r²SCAN+SOC gives electron transport in PtPdS$_2$ (space group Pmmm) (remark: The undoped crystal's own electrons and holes change the coefficient by 10 μV/K or more up to 10¹⁹ per cm³ at 300 K, up to 10²⁰ at 600 K and up to 10²⁰ at 900 K, and the second set's often at heavier doping and lower temperature too. Those values, of which some even have their sign reversed, hang on the gap, and on giving electrons and holes the same relaxation time. r2SCAN usually makes a gap too narrow. HSE06 gives these bands a gap of 0.96 eV) a S at carrier concentration 1e+18 cm⁻³ and T = 600 K of 21 μV K⁻¹, a S at carrier concentration 1e+19 cm⁻³ and T = 600 K of -44 μV K⁻¹, a S at carrier concentration 1e+20 cm⁻³ and T = 600 K of -196 μV K⁻¹ and a S at carrier concentration 1e+21 cm⁻³ and T = 600 K of -71 μV K⁻¹.
r²SCAN+SOC gives electron transport in SrBi$_6$O$_{20}$P$_4$ (space group P$\bar{1}$) a S at carrier concentration 1e+18 cm⁻³ and T = 600 K of -732 μV K⁻¹, a S at carrier concentration 1e+19 cm⁻³ and T = 600 K of -533 μV K⁻¹, a S at carrier concentration 1e+20 cm⁻³ and T = 600 K of -335 μV K⁻¹ and a S at carrier concentration 1e+21 cm⁻³ and T = 600 K of -134 μV K⁻¹.
HSE06+SOC gives electron transport in GaZn$_3$B$_6$PO$_{12}$ (space group R3m) a S at carrier concentration 1e+18 cm⁻³ and T = 600 K of -519 μV K⁻¹, a S at carrier concentration 1e+19 cm⁻³ and T = 600 K of -323 μV K⁻¹, a S at carrier concentration 1e+20 cm⁻³ and T = 600 K of -147 μV K⁻¹ and a S at carrier concentration 1e+21 cm⁻³ and T = 600 K of -63 μV K⁻¹.
HSE06+SOC predicts that electron transport in ZnSr$_2$O$_3$ (space group Pnma) has a S at carrier concentration 1e+18 cm⁻³ and T = 600 K of -446 μV K⁻¹, a S at carrier concentration 1e+19 cm⁻³ and T = 600 K of -253 μV K⁻¹ and a S at carrier concentration 1e+20 cm⁻³ and T = 600 K of -93 μV K⁻¹.
r²SCAN+SOC gives electron transport in CdTm$_2$Ge$_2$ (space group P4/mbm) (remark: The undoped crystal's own electrons and holes change the coefficient by 10 μV/K or more up to 10²¹ per cm³ at 300 K, up to 10²¹ at 600 K and up to 10²¹ at 900 K, and the second set's often at heavier doping and lower temperature too. Those values, of which some even have their sign reversed, hang on the overlap, and on giving electrons and holes the same relaxation time. r2SCAN can close a real gap. In the DFT code and without spin-orbit coupling, HSE06 gives these bands no gap) a S at carrier concentration 1e+18 cm⁻³ and T = 600 K of 3 μV K⁻¹, a S at carrier concentration 1e+19 cm⁻³ and T = 600 K of 3 μV K⁻¹, a S at carrier concentration 1e+20 cm⁻³ and T = 600 K of 3 μV K⁻¹ and a S at carrier concentration 1e+21 cm⁻³ and T = 600 K of 5 μV K⁻¹.
HSE06+SOC predicts that electron transport in Ga$_3$Sr$_3$Ge$_2$SbO$_{14}$ (space group P321) has a S at carrier concentration 1e+18 cm⁻³ and T = 600 K of -462 μV K⁻¹, a S at carrier concentration 1e+19 cm⁻³ and T = 600 K of -267 μV K⁻¹ and a S at carrier concentration 1e+20 cm⁻³ and T = 600 K of -103 μV K⁻¹.
HSE06+SOC predicts that hole-type charge carriers in AlPt$_5$P (space group P4/mmm) has a S at carrier concentration 1e+18 cm⁻³ and T = 600 K of 1 μV K⁻¹, a S at carrier concentration 1e+19 cm⁻³ and T = 600 K of 1 μV K⁻¹, a S at carrier concentration 1e+20 cm⁻³ and T = 600 K of 2 μV K⁻¹ and a S at carrier concentration 1e+21 cm⁻³ and T = 600 K of 10 μV K⁻¹.
r²SCAN+SOC gives electrons in Pb2TiO4 (space group Pnma) a S at carrier concentration 1e+18 cm⁻³ and T = 600 K of -661 μV K⁻¹, a S at carrier concentration 1e+19 cm⁻³ and T = 600 K of -463 μV K⁻¹, a S at carrier concentration 1e+20 cm⁻³ and T = 600 K of -270 μV K⁻¹ and a S at carrier concentration 1e+21 cm⁻³ and T = 600 K of -104 μV K⁻¹.
HSE06+SOC predicts that hole-type charge carriers in anti-CdCl2-type Cs$_2$O has a S at carrier concentration 1e+18 cm⁻³ and T = 600 K of 808 μV K⁻¹, a S at carrier concentration 1e+19 cm⁻³ and T = 600 K of 609 μV K⁻¹, a S at carrier concentration 1e+20 cm⁻³ and T = 600 K of 412 μV K⁻¹ and a S at carrier concentration 1e+21 cm⁻³ and T = 600 K of 222 μV K⁻¹.
HSE06+SOC predicts that electrons in ZnSc2O4 (space group Fd-3m) has a S at carrier concentration 1e+18 cm⁻³ and T = 600 K of -484 μV K⁻¹, a S at carrier concentration 1e+19 cm⁻³ and T = 600 K of -289 μV K⁻¹ and a S at carrier concentration 1e+20 cm⁻³ and T = 600 K of -119 μV K⁻¹.
r²SCAN+SOC gives electron transport in stannite CdCu$_2$GeS$_4$ (remark: The undoped crystal's own electrons and holes change the coefficient by 10 μV/K or more up to 10¹⁸ per cm³ at 900 K, and the second set's often at heavier doping and lower temperature too. Those values hang on the gap, and on giving electrons and holes the same relaxation time. r2SCAN usually makes a gap too narrow. HSE06 gives these bands a gap of 1.60 eV) a S at carrier concentration 1e+18 cm⁻³ and T = 600 K of -347 μV K⁻¹, a S at carrier concentration 1e+19 cm⁻³ and T = 600 K of -167 μV K⁻¹ and a S at carrier concentration 1e+20 cm⁻³ and T = 600 K of -66 μV K⁻¹.
HSE06+SOC gives hole-type charge carriers in ScYF$_6$ (space group Fm$\bar{3}$m) a S at carrier concentration 1e+18 cm⁻³ and T = 600 K of 872 μV K⁻¹, a S at carrier concentration 1e+19 cm⁻³ and T = 600 K of 674 μV K⁻¹, a S at carrier concentration 1e+20 cm⁻³ and T = 600 K of 476 μV K⁻¹ and a S at carrier concentration 1e+21 cm⁻³ and T = 600 K of 276 μV K⁻¹.
r²SCAN+SOC gives hole-type charge carriers in double perovskite DyBa$_2$SbO$_6$ a S at carrier concentration 1e+18 cm⁻³ and T = 600 K of 817 μV K⁻¹, a S at carrier concentration 1e+19 cm⁻³ and T = 600 K of 619 μV K⁻¹, a S at carrier concentration 1e+20 cm⁻³ and T = 600 K of 421 μV K⁻¹ and a S at carrier concentration 1e+21 cm⁻³ and T = 600 K of 224 μV K⁻¹.
r²SCAN+SOC gives holes in Mg2Al2Se5 (space group P-3m1) a S at carrier concentration 1e+18 cm⁻³ and T = 600 K of 580 μV K⁻¹, a S at carrier concentration 1e+19 cm⁻³ and T = 600 K of 384 μV K⁻¹, a S at carrier concentration 1e+20 cm⁻³ and T = 600 K of 207 μV K⁻¹ and a S at carrier concentration 1e+21 cm⁻³ and T = 600 K of 107 μV K⁻¹.
HSE06+SOC predicts that hole-type charge carriers in MgCa$_2$As$_2$ (space group Cmc2$_1$) has a S at carrier concentration 1e+18 cm⁻³ and T = 600 K of 586 μV K⁻¹, a S at carrier concentration 1e+19 cm⁻³ and T = 600 K of 390 μV K⁻¹, a S at carrier concentration 1e+20 cm⁻³ and T = 600 K of 208 μV K⁻¹ and a S at carrier concentration 1e+21 cm⁻³ and T = 600 K of 84 μV K⁻¹.
HSE06+SOC predicts that electron transport in AlInZn$_3$Se$_6$ (space group R3) has a S at carrier concentration 1e+18 cm⁻³ and T = 600 K of -366 μV K⁻¹, a S at carrier concentration 1e+19 cm⁻³ and T = 600 K of -181 μV K⁻¹ and a S at carrier concentration 1e+20 cm⁻³ and T = 600 K of -57 μV K⁻¹.
HSE06+SOC predicts that electron transport in Sn$_2$MgLa (space group I$\bar{4}$2m) has a S at carrier concentration 1e+18 cm⁻³ and T = 600 K of 4 μV K⁻¹, a S at carrier concentration 1e+19 cm⁻³ and T = 600 K of 3 μV K⁻¹, a S at carrier concentration 1e+20 cm⁻³ and T = 600 K of 2 μV K⁻¹ and a S at carrier concentration 1e+21 cm⁻³ and T = 600 K of 1 μV K⁻¹.
r²SCAN+SOC predicts that electron transport in Al$_2$MgTe$_3$Se (space group P1) has a S at carrier concentration 1e+18 cm⁻³ and T = 600 K of -546 μV K⁻¹, a S at carrier concentration 1e+19 cm⁻³ and T = 600 K of -352 μV K⁻¹, a S at carrier concentration 1e+20 cm⁻³ and T = 600 K of -193 μV K⁻¹ and a S at carrier concentration 1e+21 cm⁻³ and T = 600 K of -88 μV K⁻¹.
HSE06+SOC predicts that hole-type charge carriers in AlAgSiO$_4$ (space group I$\bar{4}$) (remark: The holes are so heavy that they may hop rather than move in bands, which the calculation assumes) has a S at carrier concentration 1e+18 cm⁻³ and T = 600 K of 838 μV K⁻¹, a S at carrier concentration 1e+19 cm⁻³ and T = 600 K of 640 μV K⁻¹, a S at carrier concentration 1e+20 cm⁻³ and T = 600 K of 442 μV K⁻¹ and a S at carrier concentration 1e+21 cm⁻³ and T = 600 K of 242 μV K⁻¹.
r²SCAN+SOC gives electron transport in BaCaBO$_3$F (space group Cm) a S at carrier concentration 1e+18 cm⁻³ and T = 600 K of -510 μV K⁻¹, a S at carrier concentration 1e+19 cm⁻³ and T = 600 K of -314 μV K⁻¹ and a S at carrier concentration 1e+20 cm⁻³ and T = 600 K of -136 μV K⁻¹.
r²SCAN+SOC predicts that electron transport in ordered Ba$_{0.75}$Sr$_{0.25}$O (space group Pm$\bar{3}$m) has a S at carrier concentration 1e+18 cm⁻³ and T = 600 K of -608 μV K⁻¹, a S at carrier concentration 1e+19 cm⁻³ and T = 600 K of -411 μV K⁻¹, a S at carrier concentration 1e+20 cm⁻³ and T = 600 K of -219 μV K⁻¹ and a S at carrier concentration 1e+21 cm⁻³ and T = 600 K of -70 μV K⁻¹.
HSE06+SOC predicts that hole-type charge carriers in wurtzite-stannite ZnAg$_2$GeS$_4$ has a S at carrier concentration 1e+18 cm⁻³ and T = 600 K of 635 μV K⁻¹, a S at carrier concentration 1e+19 cm⁻³ and T = 600 K of 438 μV K⁻¹, a S at carrier concentration 1e+20 cm⁻³ and T = 600 K of 250 μV K⁻¹ and a S at carrier concentration 1e+21 cm⁻³ and T = 600 K of 108 μV K⁻¹.
r²SCAN+SOC predicts that electron transport in SnBa$_2$Te$_3$ (space group C2/c) has a S at carrier concentration 1e+18 cm⁻³ and T = 600 K of -628 μV K⁻¹, a S at carrier concentration 1e+19 cm⁻³ and T = 600 K of -430 μV K⁻¹, a S at carrier concentration 1e+20 cm⁻³ and T = 600 K of -238 μV K⁻¹ and a S at carrier concentration 1e+21 cm⁻³ and T = 600 K of -86 μV K⁻¹.
HSE06+SOC predicts that electron transport in pyrochlore Ti$_2$Lu$_2$O$_7$ has a S at carrier concentration 1e+18 cm⁻³ and T = 600 K of -654 μV K⁻¹, a S at carrier concentration 1e+19 cm⁻³ and T = 600 K of -457 μV K⁻¹, a S at carrier concentration 1e+20 cm⁻³ and T = 600 K of -272 μV K⁻¹ and a S at carrier concentration 1e+21 cm⁻³ and T = 600 K of -137 μV K⁻¹.
HSE06+SOC predicts that hole-type charge carriers in GeB$_4$O$_7$ (space group Pmn2$_1$) has a S at carrier concentration 1e+18 cm⁻³ and T = 600 K of 705 μV K⁻¹, a S at carrier concentration 1e+19 cm⁻³ and T = 600 K of 508 μV K⁻¹, a S at carrier concentration 1e+20 cm⁻³ and T = 600 K of 315 μV K⁻¹ and a S at carrier concentration 1e+21 cm⁻³ and T = 600 K of 156 μV K⁻¹.
r²SCAN+SOC predicts that hole-type charge carriers in PbLi$_8$O$_6$ (space group R$\bar{3}$) has a S at carrier concentration 1e+18 cm⁻³ and T = 600 K of 850 μV K⁻¹, a S at carrier concentration 1e+19 cm⁻³ and T = 600 K of 652 μV K⁻¹, a S at carrier concentration 1e+20 cm⁻³ and T = 600 K of 453 μV K⁻¹ and a S at carrier concentration 1e+21 cm⁻³ and T = 600 K of 257 μV K⁻¹.
HSE06+SOC gives hole-type charge carriers in NbTaO$_5$ (space group Cc) a S at carrier concentration 1e+18 cm⁻³ and T = 600 K of 756 μV K⁻¹, a S at carrier concentration 1e+19 cm⁻³ and T = 600 K of 558 μV K⁻¹, a S at carrier concentration 1e+20 cm⁻³ and T = 600 K of 362 μV K⁻¹ and a S at carrier concentration 1e+21 cm⁻³ and T = 600 K of 183 μV K⁻¹.
r²SCAN+SOC gives hole-type charge carriers in CuCaSF (space group P4/nmm) a S at carrier concentration 1e+18 cm⁻³ and T = 600 K of 735 μV K⁻¹, a S at carrier concentration 1e+19 cm⁻³ and T = 600 K of 536 μV K⁻¹, a S at carrier concentration 1e+20 cm⁻³ and T = 600 K of 338 μV K⁻¹ and a S at carrier concentration 1e+21 cm⁻³ and T = 600 K of 143 μV K⁻¹.
HSE06+SOC gives electrons in BaSr2CaSb2O (space group I4mm) a S at carrier concentration 1e+18 cm⁻³ and T = 600 K of -436 μV K⁻¹, a S at carrier concentration 1e+19 cm⁻³ and T = 600 K of -244 μV K⁻¹ and a S at carrier concentration 1e+20 cm⁻³ and T = 600 K of -92 μV K⁻¹.
r²SCAN+SOC predicts that electrons in SrLa2S2F4 (space group I4/mmm) has a S at carrier concentration 1e+18 cm⁻³ and T = 600 K of -549 μV K⁻¹, a S at carrier concentration 1e+19 cm⁻³ and T = 600 K of -351 μV K⁻¹ and a S at carrier concentration 1e+20 cm⁻³ and T = 600 K of -162 μV K⁻¹.
HSE06+SOC predicts that electrons in SeO2 (space group P212121) has a S at carrier concentration 1e+18 cm⁻³ and T = 600 K of -758 μV K⁻¹, a S at carrier concentration 1e+19 cm⁻³ and T = 600 K of -560 μV K⁻¹, a S at carrier concentration 1e+20 cm⁻³ and T = 600 K of -362 μV K⁻¹ and a S at carrier concentration 1e+21 cm⁻³ and T = 600 K of -175 μV K⁻¹.
r²SCAN+SOC gives electrons in BaSrMgBi2 (space group Cmc21) (remark: The undoped crystal's own electrons and holes change the coefficient by 10 μV/K or more up to 10¹⁹ per cm³ at 600 K and up to 10¹⁹ at 900 K, and the second set's often at heavier doping and lower temperature too. Those values hang on the gap, and on giving electrons and holes the same relaxation time. r2SCAN usually makes a gap too narrow. HSE06 gives these bands a gap of 0.32 eV) a S at carrier concentration 1e+18 cm⁻³ and T = 600 K of -162 μV K⁻¹, a S at carrier concentration 1e+19 cm⁻³ and T = 600 K of -263 μV K⁻¹ and a S at carrier concentration 1e+20 cm⁻³ and T = 600 K of -110 μV K⁻¹.